tetragonal Mn₃NiP (P4/mmm, #123)
functional: DFT-PBEsol
remark: not the ground state
average volume per atom: 14 Å3/atom